{"formula": "m-hafnium dioxide", "case": "pair made of a S-on-O substitution and a N-on-O substitution, charge 0, spin 1/2, on the O site with 4 Hf at a mean 2.20 Å and the O site with 3 Hf at a mean 2.08 Å, about C1 symmetry, nucleus: S with 5 Hf at 2.43 to 3.07 Å, 1 N at 2.49 Å and 3 O at 2.62 to 2.72 Å, part of the defect, 2.49 Å from the atom with the most spin", "xc": "DD-PBE0 on HSE06 geometries", "remark": "this charge is never the stable one", "³³S NQCC [MHz]": -18.9, "N↑ − N↓ in the atom's Voronoi cell [electrons]": 0.380}
{"formula": "alpha-quartz silicon(IV) oxide", "sg": "P3221, #154", "case": "pair made of the Li interstitial and a Ge-on-Si substitution, charge +1, atom: Ge with 4 O at 1.72 to 1.77 Å, part of the defect", "xc": "HSE06 ΔSCF on r2SCAN geometries", "remark": "such values missed their lab check", "Ge 2p XPS chemical shift vs. Ge on the Si site (q = 0) [eV]": 0.99}